Simulation summary

* orthorhombic RbGeCl₃ (Ama2): HSEsol heat of formation -1.40 eV atom⁻¹
* triclinic WGdO₃N (P1): r²SCAN+rVV10 heat of formation -2.57 eV atom⁻¹
* KFeSe2 (Pna21): DFT (r2SCAN) heat of formation -0.86 eV atom⁻¹
* tetragonal HgCsCl₃ (I4/mcm): DFT (r2SCAN) heat of formation -1.44 eV atom⁻¹